Computed values

Crystal	Symmetry	Case	Functional	Remark	Result
wolfram (W)	Im$\bar{3}$m	isolated 0.67 nm thick (110) slab, 3 atomic layers, with 7 F atoms/nm² adsorbed in an ordered layer on the top face, 300 K, current along [1-1-1]	PBEsol + non-self-consistent spin-orbit coupling on rescaled r2SCAN geometries	not checked against measurements	G$_{ball}$/W 8.14 G₀/nm; area-normalized ballistic conductance 0.942 ×10¹⁵ S/m²; area-normalized ballistic conductance relative to bulk 1.08; relative conductivity σ/σ$_{bulk}$ (constant-τ approximation, same τ for both) 0.691; ballistic conductance relative to the clean film along the same crystal direction 0.689
cobalt disilicide (CoSi$_2$)	Fm$\bar{3}$m	isolated 0.75 nm thick (110) slab, 4 atomic layers, with 5 F atoms/nm² adsorbed in an ordered layer on the top face, 300 K, current along [1-10]	RPBE on rescaled r2SCAN geometries	not checked against measurements	width-normalised ballistic conductance for a chemical potential shift of -0.2 eV 5.42 G₀/nm; width-normalised ballistic conductance for a chemical potential shift of -0.1 eV 5.20 G₀/nm; width-normalised ballistic conductance for a chemical potential shift of +0.1 eV 5.56 G₀/nm; width-normalised ballistic conductance for a chemical potential shift of +0.2 eV 5.26 G₀/nm
Os	P63/mmc	free-standing 1.19 nm thick (10-10) film, 10 atomic layers, both faces Os-terminated and cut 0.79 Å above the next layer, 300 K, current along [1-210]	PBEsol + non-self-consistent spin-orbit coupling on rescaled r2SCAN geometries	not checked against measurements; functionals differ widely on its moments	G$_{ball}$/W 18.4 G₀/nm; area-normalized ballistic conductance 1.20 ×10¹⁵ S/m²; area-normalized ballistic conductance relative to bulk 1.07; relative conductivity σ/σ$_{bulk}$ (constant-τ approximation, same τ for both) 0.739
moly disilicide (MoSi$_2$)	I4/mmm	isolated 2.96 nm thick (101) slab, 30 atomic layers, both faces Si-terminated and cut 0.99 Å above the next Mo layer, 300 K, current along [010]	r2SCAN meta-GGA	not checked against measurements	width-normalised ballistic conductance for a chemical potential shift of -0.2 eV 11.0 G₀/nm; width-normalised ballistic conductance for a chemical potential shift of -0.1 eV 9.97 G₀/nm; width-normalised ballistic conductance for a chemical potential shift of +0.1 eV 8.71 G₀/nm; width-normalised ballistic conductance for a chemical potential shift of +0.2 eV 7.21 G₀/nm
elemental tantalum (Ta)	Im$\bar{3}$m	isolated 3.98 nm thick (110) slab, 17 atomic layers, 300 K, current along [001]	RPBE on rescaled r2SCAN geometries	not checked against measurements	G$_{ball}$/W 84.3 G₀/nm; area-normalized ballistic conductance 1.63 ×10¹⁵ S/m²; area-normalized ballistic conductance relative to bulk 0.934; relative conductivity σ/σ$_{bulk}$ (constant-τ approximation, same τ for both) 0.865
tungsten monocarbide (WC)	P$\bar{6}$m2	isolated 0.43 nm thick (0001) slab, 3 atomic layers, both faces W-terminated, 300 K, current along [11-20]	PBEsol on rescaled r2SCAN geometries	not checked against measurements; very sensitive to the Fermi level	G$_{ball}$/W 3.56 G₀/nm; area-normalized ballistic conductance 0.650 ×10¹⁵ S/m²; area-normalized ballistic conductance relative to bulk 2.14; relative conductivity σ/σ$_{bulk}$ (constant-τ approximation, same τ for both) 2.35
columbium (Nb)	Im$\bar{3}$m	isolated 0.23 nm thick (110) slab, 1 atomic layer, 300 K, current along [001]	PBEsol on rescaled r2SCAN geometries	not checked against measurements	width-normalised ballistic conductance for a chemical potential shift of -0.2 eV 7.46 G₀/nm; width-normalised ballistic conductance for a chemical potential shift of -0.1 eV 7.71 G₀/nm; width-normalised ballistic conductance for a chemical potential shift of +0.1 eV 8.68 G₀/nm; width-normalised ballistic conductance for a chemical potential shift of +0.2 eV 8.78 G₀/nm
iridium (Ir)	Fm$\bar{3}$m	isolated 1.16 nm thick (100) slab, 6 atomic layers, with 6.7 F atoms/nm² adsorbed in an ordered layer on the top face, 300 K, current along [011]	RPBE on rescaled r2SCAN geometries	not checked against measurements	width-normalised ballistic conductance for a chemical potential shift of -0.2 eV 20.3 G₀/nm; width-normalised ballistic conductance for a chemical potential shift of -0.1 eV 18.4 G₀/nm; width-normalised ballistic conductance for a chemical potential shift of +0.1 eV 17.4 G₀/nm; width-normalised ballistic conductance for a chemical potential shift of +0.2 eV 16.9 G₀/nm
copper dialuminide (CuAl$_2$)	I4/mcm	isolated 0.57 nm thick (110) slab, 5 atomic layers, both faces Al-terminated and cut 1.35 Å above the next Al layer, with 4.9 F atoms/nm² adsorbed in an ordered layer on the top face, 300 K, current along [1-1-1]	RPBE on rescaled r2SCAN geometries	not checked against measurements	width-normalised ballistic conductance for a chemical potential shift of -0.2 eV 4.32 G₀/nm; width-normalised ballistic conductance for a chemical potential shift of -0.1 eV 4.78 G₀/nm; width-normalised ballistic conductance for a chemical potential shift of +0.1 eV 5.32 G₀/nm; width-normalised ballistic conductance for a chemical potential shift of +0.2 eV 4.53 G₀/nm
ZrN	Fm-3m	free-standing 1.83 nm thick (100) film, 8 atomic layers, 300 K, current along [011]	PBEsol + non-self-consistent spin-orbit coupling on rescaled r2SCAN geometries	not checked against measurements	width-normalised ballistic conductance for a chemical potential shift of -0.2 eV 22.5 G₀/nm; width-normalised ballistic conductance for a chemical potential shift of -0.1 eV 23.3 G₀/nm; width-normalised ballistic conductance for a chemical potential shift of +0.1 eV 24.2 G₀/nm; width-normalised ballistic conductance for a chemical potential shift of +0.2 eV 25.6 G₀/nm
aluminium (Al)	Fm$\bar{3}$m	isolated 1.15 nm thick (111) slab, 5 atomic layers, with 7.3 N atoms/nm² adsorbed in an ordered layer on the top face, 300 K, current along [1-21]	r2SCAN meta-GGA	not checked against measurements	G$_{ball}$/W 13.0 G₀/nm; area-normalized ballistic conductance 0.873 ×10¹⁵ S/m²; area-normalized ballistic conductance relative to bulk 0.613; relative conductivity σ/σ$_{bulk}$ (constant-τ approximation, same τ for both) 0.354; ballistic conductance relative to the clean film along the same crystal direction 0.610
Mo	Im-3m	free-standing 1.82 nm thick (111) film, 20 atomic layers, 300 K, current along [1-21]	RPBE on rescaled r2SCAN geometries	not checked against measurements	G$_{ball}$/W 9.35 G₀/nm; area-normalized ballistic conductance 0.395 ×10¹⁵ S/m²; area-normalized ballistic conductance relative to bulk 0.327; relative conductivity σ/σ$_{bulk}$ (constant-τ approximation, same τ for both) 0.142
gold (Au)	Fm$\bar{3}$m	isolated 0.73 nm thick (110) slab, 5 atomic layers, 300 K, current along [001]	PBEsol + non-self-consistent spin-orbit coupling on rescaled r2SCAN geometries	not checked against measurements	G$_{ball}$/W 6.49 G₀/nm; area-normalized ballistic conductance 0.696 ×10¹⁵ S/m²; area-normalized ballistic conductance relative to bulk 0.788; relative conductivity σ/σ$_{bulk}$ (constant-τ approximation, same τ for both) 0.619
cobalt monosilicide (CoSi)	P2$_1$3	isolated 1.1 nm thick (100) slab, 20 atomic layers, both faces Co/Si-terminated and cut 0.87 Å above the next Co/Si layer, with 5.2 H atoms/nm² adsorbed in an ordered layer on the top face, 300 K, current along the more conductive in-plane <100> axis	r2SCAN meta-GGA	not checked against measurements; magnetic here, unlike the bulk, perhaps spuriously; functionals differ widely on its moments	G$_{ball}$/W 3.00 G₀/nm; area-normalized ballistic conductance 0.212 ×10¹⁵ S/m²; area-normalized ballistic conductance relative to bulk 3.23; relative conductivity σ/σ$_{bulk}$ (constant-τ approximation, same τ for both) 4.43; majority-spin fraction of the ballistic conductance 72 %; ballistic conductance relative to the clean film along the same crystal direction 0.837
tantalum(III) nitride (TaN)	P$\bar{6}$m2	isolated 0.72 nm thick (0001) slab, 5 atomic layers, both faces Ta-terminated, with 6.7 N atoms/nm² adsorbed in an ordered layer on the top face, 300 K, current along [1-100]	PBEsol + non-self-consistent spin-orbit coupling on rescaled r2SCAN geometries	not checked against measurements	width-normalised ballistic conductance for a chemical potential shift of -0.2 eV 7.62 G₀/nm; width-normalised ballistic conductance for a chemical potential shift of -0.1 eV 7.24 G₀/nm; width-normalised ballistic conductance for a chemical potential shift of +0.1 eV 6.27 G₀/nm; width-normalised ballistic conductance for a chemical potential shift of +0.2 eV 6.10 G₀/nm
tantalum monoarsenide (TaAs)	I4$_1$md	isolated 0.67 nm thick (112) slab, 6 atomic layers, unlike faces with the top one Ta-terminated, 300 K, current along [11-1]	RPBE on rescaled r2SCAN geometries	not checked against measurements; functionals differ widely on its moments	width-normalised ballistic conductance for a chemical potential shift of -0.2 eV 2.65 G₀/nm; width-normalised ballistic conductance for a chemical potential shift of -0.1 eV 2.58 G₀/nm; width-normalised ballistic conductance for a chemical potential shift of +0.1 eV 2.29 G₀/nm; width-normalised ballistic conductance for a chemical potential shift of +0.2 eV 3.13 G₀/nm
copper (Cu)	Fm$\bar{3}$m	isolated 4.05 nm thick (110) slab, 32 atomic layers, 300 K, current along [1-10]	RPBE on rescaled r2SCAN geometries	not checked against measurements	width-normalised ballistic conductance for a chemical potential shift of -0.2 eV 58.6 G₀/nm; width-normalised ballistic conductance for a chemical potential shift of -0.1 eV 58.7 G₀/nm; width-normalised ballistic conductance for a chemical potential shift of +0.1 eV 59.9 G₀/nm; width-normalised ballistic conductance for a chemical potential shift of +0.2 eV 60.7 G₀/nm
CoAl	Pm-3m	free-standing 1.84 nm thick (100) film, 13 atomic layers, both faces Al-terminated, 300 K, current along [011]	r2SCAN on rescaled PBEsol geometries	not checked against measurements	G$_{ball}$/W 11.3 G₀/nm; area-normalized ballistic conductance 0.479 ×10¹⁵ S/m²; area-normalized ballistic conductance relative to bulk 1.26; relative conductivity σ/σ$_{bulk}$ (constant-τ approximation, same τ for both) 1.31; majority-spin fraction of the ballistic conductance 70 %
ruthenium monoaluminide (RuAl)	Pm$\bar{3}$m	isolated 0.75 nm thick (100) slab, 5 atomic layers, both faces Al-terminated, with 5.6 O atoms/nm² adsorbed in an ordered layer on the top face, 300 K, current along [011]	r2SCAN meta-GGA	not checked against measurements	width-normalised ballistic conductance for a chemical potential shift of -0.2 eV 5.84 G₀/nm; width-normalised ballistic conductance for a chemical potential shift of -0.1 eV 5.85 G₀/nm; width-normalised ballistic conductance for a chemical potential shift of +0.1 eV 4.73 G₀/nm; width-normalised ballistic conductance for a chemical potential shift of +0.2 eV 4.12 G₀/nm
nickel monoaluminide (NiAl)	Pm$\bar{3}$m	isolated 3.04 nm thick (110) slab, 15 atomic layers, with 8.6 H atoms/nm² adsorbed in an ordered layer on the top face, 300 K, current along [1-10]	r2SCAN meta-GGA	not checked against measurements	G$_{ball}$/W 27.5 G₀/nm; area-normalized ballistic conductance 0.703 ×10¹⁵ S/m²; area-normalized ballistic conductance relative to bulk 0.684; relative conductivity σ/σ$_{bulk}$ (constant-τ approximation, same τ for both) 0.546; ballistic conductance relative to the clean film along the same crystal direction 0.786
niobium monoarsenide (NbAs)	I4$_1$md	isolated 0.69 nm thick (100) slab, 4 atomic layers, 300 K, current along [010]	PBEsol on rescaled r2SCAN geometries	not checked against measurements; a slightly lower magnetic state may exist	G$_{ball}$/W 4.42 G₀/nm; area-normalized ballistic conductance 0.497 ×10¹⁵ S/m²; area-normalized ballistic conductance relative to bulk 9.16; relative conductivity σ/σ$_{bulk}$ (constant-τ approximation, same τ for both) 4.43
PtSi	Pnma	free-standing 1.12 nm thick (100) film, 16 atomic layers, both faces Si-terminated and cut 0.96 Å above the next Pt layer, 300 K, current along [001]	PBEsol on rescaled r2SCAN geometries	not checked against measurements	G$_{ball}$/W 3.37 G₀/nm; area-normalized ballistic conductance 0.234 ×10¹⁵ S/m²; area-normalized ballistic conductance relative to bulk 0.587; relative conductivity σ/σ$_{bulk}$ (constant-τ approximation, same τ for both) 0.378
Ru	P63/mmc	free-standing 0.94 nm thick (10-10) film, 8 atomic layers, both faces Ru-terminated and cut 0.78 Å above the next layer, 300 K, current along [0001]	RPBE on rescaled r2SCAN geometries	not checked against measurements; functionals differ widely on its moments	G$_{ball}$/W 15.1 G₀/nm; area-normalized ballistic conductance 1.23 ×10¹⁵ S/m²; area-normalized ballistic conductance relative to bulk 0.747; relative conductivity σ/σ$_{bulk}$ (constant-τ approximation, same τ for both) 0.405; majority-spin fraction of the ballistic conductance 52 %
scandium trialuminide (Al$_3$Sc)	Pm$\bar{3}$m	isolated 0.71 nm thick (111) slab, 3 atomic layers, with 3.5 F atoms/nm² adsorbed in an ordered layer on the top face, 300 K, current along [1-21]	PBEsol on rescaled r2SCAN geometries	not checked against measurements	width-normalised ballistic conductance for a chemical potential shift of -0.2 eV 3.35 G₀/nm; width-normalised ballistic conductance for a chemical potential shift of -0.1 eV 2.63 G₀/nm; width-normalised ballistic conductance for a chemical potential shift of +0.1 eV 3.52 G₀/nm; width-normalised ballistic conductance for a chemical potential shift of +0.2 eV 3.68 G₀/nm
cobalt metal (Co)	P6$_3$/mmc	isolated 0.4 nm thick (0001) slab, 2 atomic layers, 300 K, current along [1-100]	r2SCAN on rescaled PBEsol geometries	not checked against measurements	width-normalised ballistic conductance for a chemical potential shift of -0.2 eV 5.66 G₀/nm; width-normalised ballistic conductance for a chemical potential shift of -0.1 eV 5.61 G₀/nm; width-normalised ballistic conductance for a chemical potential shift of +0.1 eV 5.16 G₀/nm; width-normalised ballistic conductance for a chemical potential shift of +0.2 eV 5.27 G₀/nm
AlPt	P2$_1$3	isolated 0.73 nm thick (100) slab, 6 atomic layers, both faces Al/Pt-terminated and cut 0.92 Å above the next Al/Pt layer, 300 K, current along the more conductive in-plane <100> axis	PBEsol + non-self-consistent spin-orbit coupling on rescaled r2SCAN geometries	not checked against measurements	G$_{ball}$/W 4.22 G₀/nm; area-normalized ballistic conductance 0.447 ×10¹⁵ S/m²; area-normalized ballistic conductance relative to bulk 2.26; relative conductivity σ/σ$_{bulk}$ (constant-τ approximation, same τ for both) 2.12
elemental rhodium (Rh)	Fm$\bar{3}$m	isolated 0.44 nm thick (111) slab, 2 atomic layers, 300 K, current along [1-21]	PBEsol + non-self-consistent spin-orbit coupling on rescaled r2SCAN geometries	not checked against measurements; the relaxation wasn't fully converged	width-normalised ballistic conductance for a chemical potential shift of -0.2 eV 11.5 G₀/nm; width-normalised ballistic conductance for a chemical potential shift of -0.1 eV 11.8 G₀/nm; width-normalised ballistic conductance for a chemical potential shift of +0.1 eV 11.3 G₀/nm; width-normalised ballistic conductance for a chemical potential shift of +0.2 eV 10.9 G₀/nm
rhodium aluminide (RhAl)	Pm$\bar{3}$m	isolated 2.95 nm thick (110) slab, 14 atomic layers, 300 K, current along [1-10]	PBEsol on rescaled r2SCAN geometries	not checked against measurements	G$_{ball}$/W 13.9 G₀/nm; area-normalized ballistic conductance 0.367 ×10¹⁵ S/m²; area-normalized ballistic conductance relative to bulk 0.869; relative conductivity σ/σ$_{bulk}$ (constant-τ approximation, same τ for both) 0.758
TiSi2	Fddd	free-standing 1.07 nm thick (001) film, with a the shortest axis and c the longest, 5 atomic layers, with 5.1 H atoms/nm² adsorbed in an ordered layer on the top face, 300 K, current along [100]	r2SCAN meta-GGA	not checked against measurements	width-normalised ballistic conductance for a chemical potential shift of -0.2 eV 6.98 G₀/nm; width-normalised ballistic conductance for a chemical potential shift of -0.1 eV 6.58 G₀/nm; width-normalised ballistic conductance for a chemical potential shift of +0.1 eV 5.95 G₀/nm; width-normalised ballistic conductance for a chemical potential shift of +0.2 eV 7.09 G₀/nm
NbSi2	P6222	free-standing 0.22 nm thick (0001) film, 1 atomic layer, 300 K, current along [10-10]	PBEsol on rescaled r2SCAN geometries	not checked against measurements; another spin state competes	G$_{ball}$/W 5.62 G₀/nm; area-normalized ballistic conductance 1.99 ×10¹⁵ S/m²; area-normalized ballistic conductance relative to bulk 5.71; relative conductivity σ/σ$_{bulk}$ (constant-τ approximation, same τ for both) 8.34; majority-spin fraction of the ballistic conductance 52 %
Ru$_2$Si	Pnma	isolated 0.99 nm thick (001) slab, 16 atomic layers, both faces Si-terminated and cut 0.24 Å above the next Ru layer, 300 K, current along [100]	PBEsol on rescaled r2SCAN geometries	not checked against measurements	G$_{ball}$/W 5.61 G₀/nm; area-normalized ballistic conductance 0.442 ×10¹⁵ S/m²; area-normalized ballistic conductance relative to bulk 0.858; relative conductivity σ/σ$_{bulk}$ (constant-τ approximation, same τ for both) 0.676
RhSi	P213	free-standing 1.08 nm thick (111) film, 16 atomic layers, unlike faces with the top one Rh-terminated and cut 0.81 Å above the next Si layer, 300 K, current along [10-1]	PBEsol + non-self-consistent spin-orbit coupling on rescaled r2SCAN geometries	not checked against measurements	G$_{ball}$/W 2.84 G₀/nm; area-normalized ballistic conductance 0.204 ×10¹⁵ S/m²; area-normalized ballistic conductance relative to bulk 2.06; relative conductivity σ/σ$_{bulk}$ (constant-τ approximation, same τ for both) 0.956